crystal  system  functional  density of states within about 0.2 eV of the Fermi level [states/eV per atom]
AuSn4  (001)-oriented film, ≈10 Å thick, Sn → Sb substitution at the outermost Sn sites  GGA-PBEsol  0.345